First-principles data

According to rev-vdW-DF2, Al(C2H5)* + H* → Al* + C2H6* on the Al-terminated Ni2Al3(10-11) surface (remark: this method missed its lab check) has a ΔE‡ from the separately adsorbed reactants of 1.67 eV. According to rev-vdW-DF2//r2SCAN+rVV10, the reaction GaCl2* + H* → GaCl* + HCl(g) (elimination from an adsorbed fragment; the group's Cl leaves with the other site's H) at two bonded surface atoms (In-H and N-GaCl2) on otherwise clean InN(10-10) (1.61 nm² cell) (remark: not checked against measurements; the surface rearranged as it relaxed) has an overall reaction energy, products separated of 1.04 eV. At the DD-PBE0 on HSE06 geometries level, an aluminum–nitrogen defect pair (Al_La–N_O) in hexagonal La2O3 (P-3m1, trigonal) (charge +2, spin 1/2, on the O site with 4 La at a mean 2.39 Å, about C1 symmetry, nucleus: La with 7 O at 2.33 to 2.82 Å and 1 N at 2.88 Å, 2.88 Å from the atom with the most spin) (remark: the isotropic part lacks core polarization) shows an isotropic part of the ¹³⁹La hyperfine tensor of -16.8 MHz and a ¹³⁹La dipolar hyperfine term A_dip (A∥ = A_iso + 2A_dip) of 4.27 MHz. According to r2SCAN+rVV10, the 6-cation-layer free-standing (10-10) slab of hexagonal wurtzite GaN (P63mc) (2×1 cell with bare faces: 1 In substituted for Ga, 33 Å² cell, dopant layer = 2nd cation layer from the surface) (remark: not checked against measurements) has a mean Δ bond vector, doped vs undoped, in cation layer 1 from the dopant-side face of 0.09 angstrom, a mean Δ bond vector, doped vs undoped, in cation layer 2 from the dopant-side face of 0.11 angstrom, a mean Δ bond vector, doped vs undoped, in cation layer 3 from the dopant-side face of 0.03 angstrom, a mean Δ bond vector, doped vs undoped, in cation layer 4 from the dopant-side face of 0.01 angstrom, a mean Δ bond vector, doped vs undoped, in cation layer 5 from the dopant-side face of 0.00 angstrom and a mean Δ bond vector, doped vs undoped, in cation layer 6 from the dopant-side face of 0.00 angstrom. At the r2SCAN on r2SCAN+rVV10 geometries level, a surface O atom (bonded to Ga and Zn, and to Ta of the adsorbate; 0.9 Å below the adsorbate-free surface's top heavy atom) beside the adsorbed product of the step O-Ta(NtBu)(NEt2)2* + H2O → O-Ta(NtBu)(NEt2)(OH)* + HNEt2 (earlier: Ta(NtBu)(NEt2)3 binds at O-H and loses NEt2 as HNEt2) on OH-terminated amorphous InGaZnO4 (6.9 OH nm⁻²) (coverage = 0.86/nm2) (remark: one small patch, and a learned potential made the glass; the surface is metastable, as it has a lower form; the product may have lower forms) shows a net Bader charge of the oxygen atom in the ground state of -1.26 e and a q_Bader(O) with the core hole (hole charge included) of -0.77 e. According to DFT (r2SCAN), Zn_i migration in CoSi2 (Fm-3m, cubic) (remark: not checked against measurements) has a migration barrier in all three dimensions of 2.86 eV and a solution energy at the highest saddle point, relative to bulk Zn of 4.38 eV. According to DFT (r2SCAN), a pair of substitutional Zn and Cl atoms on the Cu sublattice of Cu (Fm-3m, cubic) (separated by 3.60 Å, their lattice sites by 3.57 Å, 4 host atoms adjacent to both, 108-site supercell) (remark: this method missed its lab check on indium's pairs in Cu and Ag) has an E_b (positive if bound) of 0.004 eV. At the one-shot HSE06 on r2SCAN+rVV10 orbitals and geometries level, a free-standing (110) film of 10 cation layers cut from rock salt (Fm-3m) ZnO (2×2 cell, with 3 H2O taken up on each face per 51 Å² cell) (remark: this method missed its lab check; sensitive to the arrangement of H; the k-mesh can miss a band edge) shows a mean bulk-based ionization potential (IP) of the top and bottom surfaces of 5.53 eV.